{"formula": "4H-SiC", "sg": "P63mc, #186", "case": "complex formed by aluminum substituting for silicon and an interstitial hydrogen atom, 4H polytype, charge -1, spin 1/2, on the quasi-cubic site of Si, about Cs symmetry, nucleus: Si with 4 C at 1.88 to 1.89 Å, 3.98 Å from the atom with the most spin", "xc": "PBEsol on HSE06 geometries", "remark": "this charge is never the stable one", "spin density integrated over the atom's Voronoi cell [electrons]": 0.016}
{"formula": "Mo(110) slab, initially bare, with S surface coverage of 14.3 atoms per square nanometre", "case": "surface area of 0.84 nm² per cell", "xc": "r2SCAN+rVV10", "remark": "a rebuilt layer, which a real surface needn't reach", "average Bader charge, before surface modification, on surface Mo atoms that receive 1 added S [e]": 0.07, "average Bader charge on surface Mo atoms with 1 added S, after surface modification [e]": 0.13, "average initial length of the Mo–Mo back bonds left unbroken by the modification, for surface Mo atoms that bond to 1 added S [Å]": 2.710, "mean Mo–Mo back-bond length after modification, intact back bonds of surface Mo bonded to 1 added S [Å]": 2.754}
{"formula": "low-cristobalite SiO2 (101) facet terminated by single silanols at 4.9/nm²", "case": "surface O atom (bonded to H and Si, and to Zr of the adsorbate; 0.2 Å above the adsorbate-free surface's top heavy atom) beside intact adsorbed ZrBr4, 0.61 nm⁻² coverage", "xc": "r2SCAN on r2SCAN+rVV10 geometries", "initial-state Bader charge of O (no core hole) [e]": -1.47, "Bader charge of O with the core hole (hole charge included) [e]": -0.88}
{"formula": "gas-phase dissociation Ir(CO)(CNMe) → Ir(CNMe) + CO", "case": "CNMe: methyl isocyanide", "xc": "CCSD(T)//ωB97X-D3(BJ)", "remark": "not checked against measurements", "dissociation energy at 0 K [eV]": 2.22}
{"formula": "a-Al2O3 (7.2 F/nm²)", "case": "etch step HBr(g) → Br (on 1 Al) + H (on 1 O) (HBr splitting its H-Br bond, starting over Al and O), simulation cell of 1.11 nm²", "xc": "RPBE//r2SCAN+rVV10", "remark": "not checked against measurements; one patch of a glass that a learned potential made; the surface is metastable, as it has a lower form", "reactant adsorption energy (negative if bound) [eV]": -0.23}
{"formula": "dissociation of GeCl2I into GeClI and Cl in the gas phase", "xc": "r2SCAN-D4//ωB97X-D3(BJ)", "remark": "not checked against measurements", "dissociation energy at 0 K [eV]": 2.27}
{"formula": "uncovered, distorted (100) face of TaN in its cubic phase", "case": "N atom (in C2H6N; bonded to 2 C, and to Ta of the surface) of reacted SiMe3(NMe2) (split into C3H9Si (on N) and C2H6N (on Ta)), 0.65 nm⁻² coverage", "xc": "PBEsol ΔSCF on r2SCAN+rVV10 geometries", "remark": "not checked against measurements; the thin slab distorts; the surface is metastable, as it has a lower form; the slab is probably too thin, so it may be 0.4 eV off; other products may be lower", "N 1s core-level shift vs. N bound to 2 C and Si in gas-phase DMATMS after adding the work function of the adsorbate-free surface [eV]": -2.19}
{"formula": "the aqueous cleavage of the Si-N bond of Si(NH2)3-N(SiH3)2 (a cluster model of silicon nitride) by F⁻ with NH4⁺", "case": "3 further explicit waters, etchant at 1 mol/L, its parts already together, associative path", "xc": "ωB97M-V/SMD//B3LYP-D4", "remark": "this method missed its lab check", "Gibbs energy change ΔG for forming the prereaction complex from the separated reactants at 25 °C [kJ/mol]": 23.6, "free energy of TS1 (Si–O formation with H transfer) relative to the isolated reactants at 25 °C [kJ/mol]": 56.2, "free energy of intermediate 1 (adduct) at 25 °C with respect to the separated reactants [kJ/mol]": 6.6, "free energy of the hydrogen-transfer transition state TS2 with respect to the isolated reactants at 25 °C [kJ/mol]": 20.3, "ΔG(separated reactants → adduct Int2) at 25 °C [kJ/mol]": -16.6, "Gibbs energy ΔG of transition state 3 (silicon–fluorine bond formation) at 25 °C with respect to the reactants at infinite separation [kJ/mol]": 19.8}
{"formula": "tetragonal P42/nmc phase of HfO2 with 3.12% of the O sublattice left vacant without charge compensation", "case": "fully relaxed Hf32O62 supercell", "xc": "r2SCAN+rVV10", "remark": "this method missed its lab check", "energy above the polar orthorhombic phase (Pca2_1) [meV per formula unit]": 73.6}
{"formula": "rock salt AlN with La on 8.33% of the cation sites", "case": "stress-free, one quasi-random Al44La4N48 cell", "xc": "PBEsol", "remark": "the same calculation in r2SCAN+rVV10 missed its lab check", "energy relative to the wurtzite-type (B4) structure [meV per formula unit]": 307.5}
{"formula": "bare TiN(100) compared with a-Si3N4 terminated by 4.3 NH2 and 4.3 NH groups per nm²", "case": "initial uptake of (2,4-dimethylpentadienyl)(ethylcyclopentadienyl)ruthenium after the inhibitor ethanol (100 Pa; a layer with a one-molecule gap in each cell wherever it stays), P_prec = 10 Pa", "xc": "transition-state theory on optB88-vdW//r2SCAN+rVV10 (no better than guessing on published processes)", "remark": "r2SCAN+rVV10 missed its lab check on sticking probabilities; first steps on ideal surfaces, not a film's selectivity; one patch of a glass that a learned potential made; the limits are for a further step that takes 1 s or no time; the slab has a lower form; this approach missed its lab check on selectivity; uptake on Si3N4 is rough; uptake on TiN(100) is rough", "lower limit of lg(r_TiN(100)/r_Si3N4) at 150 °C": -40.2, "upper limit of log10 of the uptake rate on TiN(100) over that on Si3N4 at 150 °C": -32.2}
{"formula": "cuprite (Cu2O)", "case": "chlorine substituting for oxygen, ground-state structure at each charge state q", "xc": "HSE06", "remark": "not checked against measurements", "ΔV_rel (q = +1, EF = EV) [Å³]": 20.1, "relaxation volume in charge state +1 with the Fermi level at the conduction band minimum [Å³]": 24.0, "∂E^f/∂ε_biax, (001) plane, tensile ε > 0, q = +1, EF = VBM [meV/%]": -43, "∂E_form/∂ε for [110] uniaxial loading with free lateral relaxation, tensile strain positive, charge +1, Fermi energy at the VBM [meV/%]": -15}
{"formula": "near-interfacial V_O in model 2 of an amorphous SiO2/InGaZnO4 bilayer, both layers amorphous", "case": "2.1 Å into the amorphous InGaZnO4 from interface 2, total charge 0, reaction: the O vacancy + H2 → 2 H on its cations", "xc": "r2SCAN+rVV10", "remark": "one path at one site in one model; the H2 is bound to the site; not checked against measurements", "FS energy referenced to the separated reactants, neutral site and gas-phase H2 [eV]": -0.04}
{"formula": "reaction Ti(N(CH3)2)2Cl2(g) + 5/4 Al(CH3)3(g) → TiAl(s) + 1/4 Al(CH3)Cl2(g) + 2 CH3NCH2(g) + 3/2 CH3Cl(g) + 2 CH4(g)", "xc": "RPBE//rev-vdW-DF2", "remark": "this method missed its lab check, putting depositions too far uphill", "electronic energy of reaction [eV]": 3.21, "Gibbs free energy of reaction at 200 °C and 1 bar partial pressure of each gas [eV]": 1.15, "Gibbs free energy of reaction at 300 °C and 1 bar partial pressure of each gas [eV]": 0.75, "Gibbs free energy of reaction at 400 °C and 1 bar partial pressure of each gas [eV]": 0.37}
{"formula": "incorporated water (one molecule, as H2O or two hydroxyls) in InGaZnO4 glass cooled at 3 K ps⁻¹", "case": "at a site beside a void where it rests at charge 0 as two hydroxyls, with O bonded to Ga at 1.91 Å, Zn at 2.01 Å, Zn at 2.09 Å, and O bonded to Ga at 2.01 Å, In at 2.26 Å", "xc": "HISS", "remark": "a learned potential made the glass; not checked against measurements, and a related check on crystals missed; one site in one model", "E_2OH − E_molecule [eV]": -1.19}
{"formula": "zircon (ZrSiO4)", "case": "vacancy on the zirconium sublattice, ground-state structure at each charge state q", "xc": "HSE06", "remark": "a doubtful state; not checked against measurements", "lowest principal value of the force dipole tensor at defect charge q = -4, Fermi level at the top of the valence band (positive when it dilates the crystal) [eV]": 18.1, "P2 (principal elastic dipole components ordered P1 ≤ P2 ≤ P3, positive = expansive), q = -4, EF = E_VBM [eV]": 18.1, "maximum eigenvalue of the elastic dipole tensor Pij for q = -4 and EF = E_VBM (positive = expansive) [eV]": 27.4}